DFT results

Calculations on MnNiO$_6$Y$_2$ (111) (No. 14) (outermost layer 3 O, subsurface O, from the bulk band edges) with hybrid DFT (HSE06) yield an ionization potential of 7.11 eV.

Calculations on Se$_2$Te (0001) (No. 166) (outermost layer Se, subsurface Te) with r2SCAN+rVV10 yield a surface energy of 0.11 J/m².

With r2SCAN with HSE06 band edges, we obtain for a C$_{N}$ center in Hf$_2$N$_2$O (No. 139) an emission width at 300 K (electron capture at charge 0) of 0.46 eV.

With r2SCAN with HSE06 band edges, we obtain for interstitial Ga in InGa3O6 (P-1) (in the growth that favours it most) (remark: further charges may be stable) a formation energy with Fermi level at valence band top (charge +3) of -5.90 eV, a formation energy with Fermi level at valence band top (charge +2) of -2.27 eV, a formation energy with Fermi level at valence band top (charge +1) of 1.40 eV and a formation energy with Fermi level at valence band top (charge 0) of 5.13 eV.